Relaxed structures from a DFT study of the aqueous cleavage of the B-O bond of B(OH)2-OSi(OH)3 (a cluster model of borosilicate glass) by OH⁻; 1 further explicit water

They can include metastable forms and fragments. Learned potentials proposed many of the starting structures.

The reactants' complex (1 B, 8 H, 8 O and 1 Si atoms, charge -1, singlet), relaxed in B3LYP-D4 in a continuum of water:
18
pbc="F F F"
O -0.137 -0.137 3.007
Si 0.014 -0.149 1.358
O -1.284 -0.546 0.535
O 1.335 -1.105 1.169
O 0.454 1.415 0.913
B -0.189 2.228 0.007
O 0.292 3.489 -0.262
O -1.319 1.828 -0.656
O -1.059 -2.08 -1.57
O 1.65 -2.013 -1.387
H -0.893 0.346 3.37
H -1.182 -1.482 -0.762
H 1.518 -1.424 0.249
H 1.089 3.696 0.248
H -1.53 0.899 -0.347
H -1.437 -1.588 -2.313
H 0.677 -2.05 -1.586
H 2.002 -1.326 -1.974

The products' complex (1 B, 8 H, 8 O and 1 Si atoms, charge -1, singlet), relaxed in B3LYP-D4 in a continuum of water:
18
pbc="F F F"
O -1.386 1.652 -0.03
Si -0.871 1.165 1.449
O -1.5 2.139 2.602
O 0.75 1.327 1.596
O -1.336 -0.386 1.718
B 0.735 -0.982 -1.107
O 1.454 -1.779 -2.105
O -0.204 -0.02 -1.745
O -0.125 -1.792 -0.217
O 1.76 -0.301 -0.27
H -1.012 1.08 -0.761
H -2.462 2.208 2.684
H 1.241 0.761 0.933
H 0.831 -2.179 -2.728
H 0.256 0.495 -2.422
H 0.393 -2.501 0.187
H 2.429 0.126 -0.824
H -0.952 -1.012 1.041

An intermediate (1 B, 8 H, 8 O and 1 Si atoms, charge -1, singlet), relaxed in B3LYP-D4 in a continuum of water:
18
pbc="F F F"
O 0.115 -0.798 -2.287
Si -0.737 0.311 -1.432
O -2.043 -0.377 -0.693
O -1.232 1.34 -2.616
O 0.14 1.062 -0.302
B 0.362 0.743 1.136
O -0.923 0.222 1.661
O 0.831 1.943 1.835
O 1.392 -0.307 1.315
O 1.359 -2.342 -0.436
H 0.59 -1.454 -1.713
H -1.91 -0.329 0.286
H -1.801 2.078 -2.353
H -0.811 -0.17 2.537
H 0.235 2.685 1.662
H 2.277 0.072 1.221
H 0.789 -3.044 -0.087
H 1.368 -1.635 0.268
